DFT results

| crystal | space group | theory | remark | ω_max(Γ) [cm^-1] |
|---|---|---|---|---|
| B2 PdBe | Pm-3m | PET-OMAD-S (machine-learned potential) | without LO-TO splitting | 381 |